WHfTe₄ (space group P3m1)
functional: DFT-LDA
density of states within about 0.2 eV of the Fermi level: 0.347 states/eV per atom

ZrTi5 (space group P-6m2), at 5 GPa
functional: r²SCAN
density of states within about 0.2 eV of the Fermi level: 0.838 states/eV per atom

Ba₃CoGaO₆ (space group R3̄c)
functional: PBE+U
volume: 14.8 Å³/atom

HfTi₃Si₂Ge₂ (space group Pm)
functional: r²SCAN
density of states within about 0.2 eV of the Fermi level: 0.258 states/eV per atom

RuCo₂Si₆ (space group P3̄m1)
functional: TPSS
density of states within about 0.2 eV of the Fermi level: 0.344 states/eV per atom

Ti₃AlGe (space group Pm3̄m)
functional: GGA-PBEsol
formation energy: 0.25 eV/atom

α-quartz SiO2 (space group P3221)
functional: PW91
remark: doubtful: it includes the strain energy of another functional's geometry
formation energy: -2.73 eV/atom
experiment: formation enthalpy -910.86 kJ/mol, or -3.1468 eV/atom (low quartz, 298.15 K, fluorine combustion calorimetry)

B₃Sb₂As (space group Imm2), (001) plane strained biaxially by +1.5%
functional: GGA-PBEsol
volume: 16.8 Å³/atom

3C-SiC (space group F-43m), +1.5% biaxial strain in the (001) plane, other dimensions held
functional: GGA-PBE
hole mass (harmonic mean over directions): 0.544 m_e
experiment: unstrained SiC (3C, F-43m): hole mass 0.45 m_e

CrPdOSe (space group Pm)
functional: GGA-PBE
remark: doubtful: it includes the strain energy of another functional's geometry
formation energy: -0.61 eV/atom

rhombohedral graphite (carbon), relaxed from R3̄m polymorph 1
functional: DFT-LDA
shear modulus (Hill average): 118.0 GPa
Young's modulus (Hill average): 284.2 GPa
energy relative to the P63/mmc structure: 0.18 meV/atom
Poisson's ratio (Hill average): 0.205
experiment: C (cubic, Fd-3m): shear modulus 532.23 GPa (298 K); C (diamond, Fd-3m): Young's modulus 1000 GPa, Poisson's ratio 0.07 (CVD)

C15 TaV2 (space group Fd-3m)
functional: AM05
density of states within about 0.2 eV of the Fermi level: 1.541 states/eV per atom

AuGaAsCl (space group I2₁2₁2₁)
functional: MACE-MPA-0 (machine-learned potential)
lowest optical phonon at the zone centre (negative if imaginary): 30.87 cm⁻¹

W₂Ru₃ (space group Fmmm), keeping the W₂Mo₃ lattice
functional: GGA-PBEsol
mean distance to the nearest neighbour: 2.697 Å
mean distance from the Ru site to its 8 nearest neighbours: 2.708 Å

HgZn₃S₄ (space group Pm), (010) plane strained biaxially by +1%
functional: GGA-PBEsol
volume: 20.8 Å³/atom

ZrNb₅N₆ (space group Cmmm)
functional: r²SCAN
density: 8.067 g/cm³
mean distance to the nearest neighbour: 2.188 Å
lattice constant a: 4.419 Å
lattice constant b: 13.40 Å
lattice constant c: 4.450 Å
mean distance from the Zr site to its 6 nearest neighbours: 2.210 Å

MoGeSi (space group I4mm), +2.4% equibiaxial strain in (110), other strain components zero
functional: GGA-PBE
calculated band gap: 0.00 eV

TiNi₃Si₃Ge (space group Pm)
functional: GGA-PBE
density of states within about 0.2 eV of the Fermi level: 0.580 states/eV per atom

hexagonal GST147 (space group P3̄m1), (0001) plane strained biaxially by +2.4%
functional: rev-vdW-DF2
energy relative to the unstrained cell: 7.464 meV/atom
mean in-plane stress, positive in tension: 1.553 GPa

InTaAs₂Cl₂ (space group Pm), (001) plane strained biaxially by +1.6%
functional: PBE+D3(BJ)
longest distance from As to its first shell of neighbours: 2.667 Å
strain normal to the (001) plane: -0.576 %

Hf2GeSiO8 (space group Cmm2)
functional: GGA-PBEsol
hole mass (harmonic mean over directions): 2.013 m_e

MgScS₂I (space group I4̄m2)
functional: GLLB-SC
calculated smallest direct gap: 4.191 eV

In₂SeS (space group Amm2)
functional: r2SCAN+rVV10
remark: doubtful: it includes the strain energy of another functional's geometry
energy relative to the Pm order: 3.107 meV/atom

Ga3AlN4 (space group Pm), at 4 GPa
functional: GW (G₀W₀@PBE)
calculated band gap: 3.85 eV
experiment: Al0.25Ga0.75N (alloy): optical gap 4.2 eV (film, nanostructure, 10 K, approximate absorption edge, waveguide layer in GaN quantum dot heterostructure, photoluminescence excitation)